Simulation summary

compound; symmetry; method; theoretical VBM–CBM gap [eV]
SrBaHf2O6; P4/mmm; PBEsol+U; 3.66
ZrSi3O8; C222; GW (G0W0@PBE); 6.57